Simulation summary

## breakup of the free negative ion WOF₄(AsH₃)⁻ into WOF₃(AsH₃) and F⁻ fragments
ωB97M-V//ωB97X-D3(BJ) results
remark: not checked against measurements
dissociation energy at 0 K: 3.97 eV

## gas-phase dissociation nBu⁻ → CH3CH2CH2CH⁻ + H, parent molecule: butyl radical
ωB97M-V//ωB97X-D3(BJ) results
remark: not checked against measurements; the ion is at best metastable
dissociation energy at 0 K: 3.99 eV

## gas-phase fragmentation of the TaH₂F₂⁻ anion to TaH₂F⁻ and atomic fluorine
ωB97M-V//ωB97X-D3(BJ) results
remark: not checked against measurements; a ground state's spin is unsure
dissociation energy at 0 K: 6.73 eV

## the gas-phase dissociation Sb(SH)⁻ → Sb⁻ + SH
ωB97M-V//ωB97X-D3(BJ) results
remark: not checked against measurements
dissociation energy at 0 K: 2.78 eV

## unimolecular decomposition of the free WSF cation to F + WS⁺
ωB97M-V//ωB97X-D3(BJ) results
remark: not checked against measurements
dissociation energy at 0 K: 5.10 eV

## gas-phase dissociation CF3CH=CHF⁻ → CF3CCHF + H⁻, parent molecule: (E)-1,3,3,3-tetrafluoropropene
ωB97M-V//ωB97X-D3(BJ) results
remark: not checked against measurements; the ion is at best metastable
dissociation energy at 0 K: 3.89 eV

## gas-phase dissociation AlMe2(OH)⁺ → AlMe2 + OH⁺
ωB97M-V//ωB97X-D3(BJ) results
remark: not checked against measurements
dissociation energy at 0 K: 9.47 eV

## breakup of the free negative ion BH(OH)⁻ into B(OH) and H⁻ fragments
ωB97M-V//ωB97X-D3(BJ) results
remark: not checked against measurements
dissociation energy at 0 K: 1.58 eV

## the gas-phase dissociation BMe(NH2)⁺ → BMe⁺ + NH2
ωB97M-V//ωB97X-D3(BJ) results
remark: not checked against measurements
dissociation energy at 0 K: 7.36 eV

## gas-phase dissociation Ir(EtCp)(cod)⁻ → Ir(cod)⁻ + EtCp, cod: 1,5-cyclooctadiene
ωB97M-V//ωB97X-D3(BJ) results
remark: not checked against measurements; the ion is at best metastable
dissociation energy at 0 K: 3.95 eV

## the gas-phase dissociation CrO2F2⁺ → CrOF2⁺ + O
ωB97M-V//ωB97X-D3(BJ) results
remark: not checked against measurements; unsure, as CCSD(T) disagrees; the double hybrid and the other functionals disagree; spin-contaminated
dissociation energy at 0 K: 2.34 eV

## decomposition of gaseous ZrF₄(OH₂)⁻ (loosely associated fragments) into neutral ZrF₃(OH₂) and the F⁻ anion
ωB97M-V//ωB97X-D3(BJ) results
remark: not checked against measurements
dissociation energy at 0 K: 3.71 eV

## gas-phase dissociation C4F10⁻ (much stretched) → n-C4F9⁻ + F, parent molecule: decafluorobutane
ωB97M-V//ωB97X-D3(BJ) results
remark: not checked against measurements
dissociation energy at 0 K: 3.19 eV

## the gas-phase dissociation AlCl2(OPh)⁺ → AlCl2⁺ + OPh
ωB97M-V//ωB97X-D3(BJ) results
remark: not checked against measurements
dissociation energy at 0 K: 3.62 eV

## the gas-phase dissociation Cu(NMe2)2⁺ → Cu(NMe2)⁺ + NMe2
ωB97M-V//ωB97X-D3(BJ) results
remark: not checked against measurements; the double hybrid and the other functionals disagree; a ground state's spin is unsure; spin-contaminated; a structure keeps a stray imaginary mode
dissociation energy at 0 K: 2.74 eV

## unimolecular decomposition of the free SiH(OH) cation to H + Si(OH)⁺
ωB97M-V//ωB97X-D3(BJ) results
remark: not checked against measurements
dissociation energy at 0 K: 0.89 eV